[HISS] single hydrogen atom at an oxygen vacancy site in amorphous In-Sn-Zn oxide, cation ratio In:Sn:Zn = 3:1:2 (remark: a learned potential made the glass; not checked against measurements; in r2SCAN it would probably ionise first at some sites): standard deviation over sites of the lowest single-hop barrier, charge +1, from H on metal to a hydroxyl = 0.62 eV, spread (1σ) over sites in the smallest single-hop diffusion barrier of H among the cations, charge state +1 = 0.80 eV
[HSE06 hybrid DFT] two H at a single O vacancy site in amorphous In Ga Zn oxide with In, Ga and Zn in the atomic ratio 1:4:1 (remark: a learned potential made the glass; not checked against measurements): spread (1σ) over sites in the smallest single-hop diffusion barrier of H among the cations, charge state 0 = 0.34 eV, RMS deviation from the site average of the lowest one-jump barrier in charge state 0, from two M–H to one M–H and one OH (M = metal) = 0.44 eV, scatter across sites (one standard deviation) of the lowest single-hop barrier to association of two cation-bound H atoms into H2 in charge state 0 = 0.14 eV
[HSE06 (relaxed in HSE06)] substitutional H on an O site (H_O) in amorphous InGaZnO4 quenched at 270 K/ps (remark: a learned potential made the glass; not checked against measurements; in r2SCAN it would probably ionise first at some sites): standard deviation over sites of the lowest single-hop barrier, charge +1, from H on metal to a hydroxyl = 0.27 eV, spread (1σ) over sites in the smallest single-hop diffusion barrier of H among the cations, charge state +1 = 0.56 eV
[DD-PBE0] single hydrogen atom at an oxygen vacancy site in amorphous In-Ga-Zn oxide, cation ratio In:Ga:Zn = 2:3:1 (remark: a learned potential made the glass; not checked against measurements; in r2SCAN it would probably ionise first at some sites): standard deviation over sites of the lowest single-hop barrier, charge +1, from H on metal to a hydroxyl = 0.35 eV, spread (1σ) over sites in the smallest single-hop diffusion barrier of H among the cations, charge state +1 = 0.61 eV
[HISS] O-vacancy defect in a-In-Ga-Zn-O of metal composition In:Ga:Zn = 1:2:1 (atomic) (remark: a learned potential made the glass; not checked against measurements; in r2SCAN it would probably ionise first at most sites; a larger cell would probably lower r2SCAN's barrier at some sites): inter-site standard deviation of the lowest single-step vacancy migration energy, charge 0 = 0.77 eV
[HISS] H at an O vacancy site in amorphous In Ga oxide with In and Ga in the atomic ratio 2:1 (remark: a learned potential made the glass; not checked against measurements; in r2SCAN it would probably ionise first at some sites): spread (1σ) over sites in the smallest single-hop diffusion barrier of H among the cations, charge state +1 = 0.69 eV, standard deviation over sites of the lowest single-hop barrier, charge +1, from H on metal to a hydroxyl = 0.41 eV
[HSE06 (relaxed in HSE06)] hydrogen interstitial (H_i) in a-In-Ga-Zn-O with In:Ga:Zn = 2:2:1 (remark: a learned potential made the glass; not checked against measurements; only 11 of 32 sites gave a value; in r2SCAN it would probably ionise first at some sites; a larger cell would probably lower r2SCAN's barrier at most sites): standard deviation over sites of the lowest single-hop barrier, charge -1, from H on metal to a hydroxyl = 0.24 eV
[DD-PBE0] an O vacancy holding two H in amorphous In-Ga-Zn oxide (In:Ga:Zn = 4:1:1) (remark: a learned potential made the glass; not checked against measurements; in r2SCAN it would probably ionise first at some sites; a larger cell would probably lower r2SCAN's barrier at most sites): scatter across sites (one standard deviation) of the lowest single-hop barrier to association of two cation-bound H atoms into H2 in charge state 0 = 0.54 eV
[HSE06 hybrid DFT] two H at a single O vacancy site in amorphous In Ga Zn oxide with In, Ga and Zn in the atomic ratio 4:2:3 (remark: a learned potential made the glass; not checked against measurements; in r2SCAN it would probably ionise first at some sites): spread (1σ) over sites in the smallest single-hop diffusion barrier of H among the cations, charge state 0 = 0.41 eV
[HSE06 hybrid DFT] H_i in a-Ga-Zn-O (Ga:Zn = 1:2) (remark: a learned potential made the glass; not checked against measurements; in r2SCAN it would probably ionise first at some sites): spread (1σ) over sites in the smallest single-hop diffusion barrier of H among the cations, charge state -1 = 0.33 eV
[DD-PBE0] interstitial H in amorphous Ga-Zn oxide (Ga:Zn = 1:1) (remark: a learned potential made the glass; not checked against measurements): site-to-site standard deviation of the minimum single-hop proton migration barrier to another O, q = +1 = 0.29 eV
[HSE06 hybrid DFT] hydrogen interstitial (H_i) in a-In-Ga-Zn-O with In:Ga:Zn = 1:1:2 (remark: a learned potential made the glass; not checked against measurements; only 11 of 32 sites gave a value; in r2SCAN it would probably ionise first at some sites; a larger cell would probably lower r2SCAN's barrier at most sites): standard deviation over sites of the lowest single-hop barrier, charge -1, from H on metal to a hydroxyl = 0.32 eV
[HSE06 hybrid DFT] hydrogen interstitial (H_i) in a-In-Ga-Zn-O with In:Ga:Zn = 3:2:1 (remark: a learned potential made the glass; not checked against measurements): site-to-site standard deviation of the minimum single-hop proton migration barrier to another O, q = +1 = 0.29 eV
[HSE06 (relaxed in HSE06)] O vacancy occupied by two H in amorphous In-Zn oxide with In:Zn = 2:1 (remark: a learned potential made the glass; not checked against measurements; in r2SCAN it would probably ionise first at some sites): spread (1σ) over sites in the smallest single-hop diffusion barrier of H among the cations, charge state 0 = 0.50 eV
[DD-PBE0] an O vacancy holding two H in amorphous In-Ga oxide (In:Ga = 1:2) (remark: a learned potential made the glass; not checked against measurements; a larger cell would probably lower r2SCAN's barrier at some sites): scatter across sites (one standard deviation) of the lowest single-hop barrier to association of two cation-bound H atoms into H2 in charge state 0 = 0.60 eV, RMS deviation from the site average of the lowest one-jump barrier in charge state 0, from two M–H to one M–H and one OH (M = metal) = 0.68 eV
[DD-PBE0] H_i in a-In-Zn-O (In:Zn = 1:3) (remark: a learned potential made the glass; not checked against measurements; only 7 of 28 sites gave a value; in r2SCAN it would probably ionise first at some sites; a larger cell would probably lower r2SCAN's barrier at most sites): standard deviation over sites of the lowest single-hop barrier, charge -1, from H on metal to a hydroxyl = 0.38 eV
[DD-PBE0] two H at a single O vacancy site in amorphous In Ga Zn oxide with In, Ga and Zn in the atomic ratio 3:1:1 (remark: a learned potential made the glass; not checked against measurements): spread (1σ) over sites in the smallest single-hop diffusion barrier of H among the cations, charge state 0 = 0.31 eV, RMS deviation from the site average of the lowest one-jump barrier in charge state 0, from two M–H to one M–H and one OH (M = metal) = 0.39 eV
[HSE06 (relaxed in HSE06)] oxygen vacancy (V_O) in amorphous gallium zinc oxide with Ga:Zn = 5:1 (remark: a learned potential made the glass; not checked against measurements; only 4 of 32 sites gave a value; in r2SCAN it would probably ionise first at some sites): standard deviation over sites of the lowest single-hop barrier (charge 0, the O about it rearrange, while its electrons stay on the same two metals) = 0.59 eV
[DD-PBE0] an O vacancy in amorphous In-Ga-Zn oxide (In:Ga:Zn = 5:1:6) (remark: a learned potential made the glass; not checked against measurements): inter-site standard deviation of the lowest single-step vacancy migration energy, charge +2 = 0.24 eV
[DD-PBE0] H_i in a-In-Ga-O (In:Ga = 3:1) (remark: a learned potential made the glass; not checked against measurements; in r2SCAN it would probably ionise first at some sites): spread (1σ) over sites in the smallest single-hop diffusion barrier of H among the cations, charge state -1 = 0.34 eV
[HSE06 (relaxed in HSE06)] an O vacancy in amorphous In2O3 (remark: a learned potential made the glass; not checked against measurements): inter-site standard deviation of the lowest single-step vacancy migration energy, charge +2 = 0.31 eV
[r2SCAN meta-GGA] H at an O vacancy site in amorphous In Zn oxide with In and Zn in the atomic ratio 5:1 (remark: a learned potential made the glass; not checked against measurements; only 10 of 21 sites gave a value; in r2SCAN it would probably ionise first at most sites): spread (1σ) over sites in the smallest single-hop diffusion barrier of H among the cations, charge state +1 = 0.60 eV
[HSE06 hybrid DFT] interstitial hydrogen in amorphous Ga2O3 (remark: a learned potential made the glass; not checked against measurements; in r2SCAN it would probably ionise first at some sites): spread (1σ) over sites in the smallest single-hop diffusion barrier of H among the cations, charge state -1 = 0.47 eV
[HISS] an O vacancy holding one H in amorphous In-Ga-Zn oxide (In:Ga:Zn = 1:3:6) (remark: a learned potential made the glass; not checked against measurements): standard deviation over sites of the lowest single-hop barrier, charge +1, from H on metal to a hydroxyl = 0.36 eV, spread (1σ) over sites in the smallest single-hop diffusion barrier of H among the cations, charge state +1 = 0.64 eV